At the HSE06 level, Ir$_{2}$LaGeP(1 0 0) surface (P4/nmm, no. 129) (4.1 Å thick layer) shows a work function of 3.88 eV.